{"formula": "Cd3BeS2Te2", "sg": "R3m, No. 160", "xc": "PBEsol", "elastic stiffness coefficient c44 [GPa]": 14.44, "Voigt-Reuss-Hill Poisson ratio ν_VRH": 0.347, "polycrystalline longitudinal elastic wave velocity v_l [km/s]": 3.831, "polycrystalline transverse sound velocity [km/s]": 1.853, "Debye temperature from elastic constants [K]": 208.9}
{"formula": "WZnAl2", "sg": "I-4m2", "xc": "HSE06", "elastic stiffness coefficient c44 [GPa]": 117.5, "Voigt-Reuss-Hill Poisson ratio ν_VRH": 0.205, "polycrystalline longitudinal elastic wave velocity v_l [km/s]": 6.021, "polycrystalline transverse sound velocity [km/s]": 3.668, "Debye temperature from elastic constants [K]": 493.7}
{"formula": "GaGeSb", "sg": "P-3m1, No. 164", "xc": "PET-OMAD-S (machine-learned potential)", "elastic stiffness coefficient c44 [GPa]": 22.25, "Voigt-Reuss-Hill Poisson ratio ν_VRH": 0.281, "empirical-model Hv [GPa]": 3.812, "polycrystalline longitudinal elastic wave velocity v_l [km/s]": 3.897, "polycrystalline transverse sound velocity [km/s]": 2.152, "Debye temperature from elastic constants [K]": 238.5}
{"formula": "LaInSe2", "sg": "R3m, No. 160", "xc": "PET-OMat-S (machine-learned potential)", "elastic stiffness coefficient c44 [GPa]": 10.51, "Voigt-Reuss-Hill Poisson ratio ν_VRH": 0.315, "polycrystalline longitudinal elastic wave velocity v_l [km/s]": 3.033, "polycrystalline transverse sound velocity [km/s]": 1.575, "Debye temperature from elastic constants [K]": 164.4}